Computed values

With transition-state theory on optB88-vdW//r2SCAN+rVV10 (no better than guessing on published processes), we obtain for the initial uptake of dicarbonyl(cyclopentadienyl)(ethyl)ruthenium after the inhibitor acetylacetone (enol) (100 Pa; a layer with a one-molecule gap in each cell wherever it stays) on pristine Ru(0001) against a methylated amorphous SiO2 model of SiOCH bearing 2.8 Si-CH3 and 1.4 OH groups per nm² (10 Pa precursor partial pressure) (remark: r2SCAN+rVV10 missed its lab check on sticking probabilities; first steps on ideal surfaces, not a film's selectivity; one patch of a glass that a learned potential made; the slab may have a lower form; this approach missed its lab check on selectivity; uptake on Ru(0001) may be too high) a log10 of the uptake rate on Ru(0001) over that on SiOCH (150 °C) of 9.5, a log10 of the uptake rate on Ru(0001) over that on SiOCH (250 °C) of 6.4 and a log10 of the uptake rate on Ru(0001) over that on SiOCH (350 °C) of 4.5.